a-InGaZnO4 (low density, 5.24 g/cc), O atom (neighbours Ga at 1.87 Å (which has 4 O), Ga at 1.94 Å (5 O), Zn at 1.99 Å (4 O)), no defects, quench #2, broadening = 1 eV, energy calibrated to expt. ZnO peak
functional: r²SCAN with a full core hole
remark: not checked against measurements; a learned potential made the glass
O K-edge absorption cross section at the 1st of 4 peaks: 0.93 Mb
O K-edge XAS intensity at the top of peak 2 of 4 (as a cross section): 0.77 Mb
O K-edge absorption cross section at the 3rd of 4 peaks: 0.90 Mb
O K-edge XAS peak cross-section (peak 4 of 4): 0.41 Mb